Computed values

With DFT-PBEsol, we obtain for Rh3In2P (P4132) an energy of formation of -0.48 eV per atom.
With r2SCAN+D4, we obtain for BiTa$_3$Te$_5$ (Cm) a mean surface energy of the equilibrium shape of 0.35 J/m², a share of the equilibrium shape on its main form of face of 51 %, a flatness of the equilibrium shape of 2.66, an elongation of the equilibrium shape of 1.09, a sphericity of the equilibrium shape of 0.77 and a formation energy of a 5 nm particle of -0.206 eV per atom.
With DFT (r2SCAN), we obtain for C15 LaPt2 (Fd-3m) a density of 14.68 g/cm³, an energy above competing phases of 10 meV/atom, a cohesive energy of 6.25 eV/atom and a states at Fermi level of 0.30 per eV per atom.
Calculations on Ga$_3$Sb$_2$As (Cmc2$_1$) with the study of doping limits (r2SCAN+rVV10, against HSE06's band edges) yield a p-type doping limit above the valence-band top of -0.96 eV and a n-type doping limit below the conduction-band bottom of -0.13 eV.
With hybrid DFT (HSE06), we obtain for orthorhombic barium plutonate a calculated band gap of 2.81 eV.
Calculations on Tb$_7$MnBr$_{12}$ (R-3) with r2SCAN+rVV10 yield a bulk modulus of 22 GPa.
With a learned potential, harmonic, on a structure that the potential relaxed and DFT didn't, we obtain for Lu$_4$Pd$_3$ (P4/mmm) a lowest optical phonon at Γ (negative if imaginary) by a learned potential of -10 cm⁻¹, a highest phonon at Γ without the LO shift by a learned potential of 137 cm⁻¹, a lowest phonon among the waves that double the cell (negative if imaginary) by a learned potential of -21 cm⁻¹, a most imaginary phonon (negative, or 0 if there is none) by a learned potential of -21 cm⁻¹ and a top of the phonon spectrum by a learned potential of 141 cm⁻¹.
Calculations on Sr7Cu16ZnO24 (Pmm2) with r2SCAN+U yield a largest atomic moment of 0.60 μB, a magnetisation of 0.00 T and a lead of parallel spins over the best other order of -140.7 meV per magnetic atom.
Calculations on In8AsP7 (Pm) with r2SCAN+rVV10 yield a volume of 25.8 Å³ per atom.
Calculations on the PdPtF$_8$(10-1) surface (C2) with r2SCAN+rVV10 yield an ionization potential of 8.98 eV.
With DFT (r2SCAN), we obtain for BaMg2Au4 (I4/mmm) a net moment of 0.00 μB per atom.
With DFT (r2SCAN), we obtain for Hf$_2$TiO$_6$ (P2$_1$/c) a bulk modulus of 150 GPa.
Calculations on KGaAl4O2N4 (I-4m2) with hybrid DFT (HSE06) yield a calculated band gap of 4.89 eV.
With DFT (r2SCAN), we obtain for the (10-17) surface plane of sapphire (aluminum(III) oxide) a surface energy of 2.20 J/m². In experiments on Al2O3 (R-3c), the mean surface energy is 1 J/m² (from equilibrium with liquid nickel, sessile drop).
Calculations on Hf3Si2N6 (R-3m) with DFT (r2SCAN) yield a bulk modulus of 273 GPa.
Calculations on ZnGa$_4$As$_4$Te (P-3m1) with r2SCAN+rVV10 yield a volume of 23.5 Å³ per atom.